Calculated properties

crystal	symmetry	system	functional	density of states within about 0.4 eV of the Fermi level [states/eV per atom]
La8As3PS4	R-3m	-	HSE06	0.313
Pt2Zn3Sn2	P63/mmc	-	r2SCAN	0.260
Ge$_{3}$La$_{2}$MgNi$_{4}$	P$\bar{4}$m2, no. 115	-	HSE06	0.491
CaGa$_{4}$NiPd$_{2}$	R$\bar{3}$m, no. 166	cobalt atom occupying a palladium lattice site ($\mathrm{Co_{Pd}}$), 1 in 8	r2SCAN+rVV10	0.402
Mo$_{3}$S$_{2}$Te$_{6}$Ti	P3m1, no. 156	neutral sulfur monovacancy ($\mathrm{V_{S}}$) (site 1 of 2), 36-atom cell	rVV10	0.495
ordered PdSe$_{0.25}$S$_{1.75}$	P3m1, no. 156	-	rMS-RPBEl	0.291
Ca$_{2}$PRh$_{3}$	R$\bar{3}$m, no. 166	-	vdW-DF-C09	0.512
AuCuInSn3	P3m1	neutral Au vacancy (next to 1 Au, 1 Cu and 6 Sn), 36-atom cell	vdW-DF-cx	0.399
CNTiW	P3, no. 143	niobium atom occupying a titanium lattice site ($\mathrm{Nb_{Ti}}$) (site 3 of 3), 1 in 9	BEEF-vdW	0.336
NiAs-type aluminum arsenide	-	sulfur atom occupying an arsenic lattice site ($\mathrm{S_{As}}$), 16.7% S	LDA	0.169
ordered Sn$_{1.5}$Si$_{2.5}$GeC$_{3}$	R3m, no. 160	nitrogen atom occupying a carbon lattice site ($\mathrm{N_{C}}$) (site 3 of 6), 16.7% N	HSE06	0.192
BCrW	Immm, no. 71	neutral chromium monovacancy ($\mathrm{V_{Cr}}$), 30-atom cell	r2SCAN	0.493